aluminum nitride, tantalum-for-aluminum substitution, q = +1, 1 unpaired spin, defect density 1e20 cm⁻³, without phonon-carrier scattering by PBEsol (partly with r2SCAN force constants) + T-matrix and Boltzmann transport (remark: the same calculation in r2SCAN missed its lab check on dopants that give free carriers; leaves out scattering by the defect's spin or reorientation; from a small supercell, whose images affect the defect strongly; the force constants are rough; sensitive to a small gap between the defect's levels) → mean phonon-defect scattering rate from the mass change alone (2 THz) 8.6 ns⁻¹, mean phonon-defect scattering rate from the mass change alone (3 THz) 170 ns⁻¹, mean phonon-defect scattering rate from the mass change alone (4 THz) 430 ns⁻¹, mean phonon-defect scattering rate from the mass change alone (6 THz) 73 ns⁻¹, mean phonon-defect scattering rate from the mass change alone (8 THz) 65 ns⁻¹, mean phonon-defect scattering rate from the mass change alone (12 THz) 72 ns⁻¹
α-aluminum oxide (R-3c, #167), iron-for-aluminum substitution, q = +1, S = 2/2, without phonon–carrier scattering, n_def = 1×10²⁰ cm⁻³ by r2SCAN + T-matrix and Boltzmann transport (remark: this method missed its lab check on dopants that give free carriers; leaves out scattering by the defect's spin or reorientation; the change in the bonds probably reaches beyond the atoms calculated) → mean phonon-defect scattering rate from the mass change alone (2 THz) 0.089 ns⁻¹, mean phonon-defect scattering rate from the mass change alone (3 THz) 0.55 ns⁻¹, mean phonon-defect scattering rate from the mass change alone (4 THz) 2.4 ns⁻¹, mean phonon-defect scattering rate from the mass change alone (6 THz) 39 ns⁻¹, mean phonon-defect scattering rate from the mass change alone (8 THz) 73 ns⁻¹, mean phonon-defect scattering rate from the mass change alone (12 THz) 34 ns⁻¹